Calculated properties

LAK predicts that TiHfN2 in R-3m (under an applied pressure of 8 GPa) has a density of states within about 0.2 eV of the Fermi level of 0.374 states/eV per atom and a mean Fermi velocity of 6.702 10⁵ m/s.